Calculated properties

PBEsol on HSE06 geometries gives a complex of a Ta-for-Hf substitution and a N interstitial defect in monoclinic hafnium oxide (#14) (charge +1, spin 1/2, about C1 symmetry, nucleus: Hf with 6 O at 2.03 to 2.24 Å and 1 N at 2.20 Å, 2.2 Å from the atom with the most spin) (remark: hardly checked against measurements for such a metal; this charge is never the stable one; the isotropic part lacks core polarization) an A_iso(¹⁷⁷Hf) of 8.73 MHz and a ¹⁷⁷Hf anisotropic hyperfine parameter b (A∥ = a + 2b) of 1.41 MHz.